Simulation summary

Task: estimate the HSE06, as a correction to r²SCAN+rVV10 result for the (010) surface of CrSiTeO8 in C2221.
Answer: ionization energy (HSE06) 9.81 eV and electron affinity χ of the lowest-energy surface calculated with HSE06 6.30 eV